Compound; Symmetry; System; Functional; Remark; Nearest-neighbour Li–S distance, charge state -3 [Å]; Magnitude of the Li displacement from its lattice site for defect charge -3 [Å]
1T-HfS2; P-3m1; Li on Hf's site; HSE06; this charge state isn't settled; 2.60; 0.02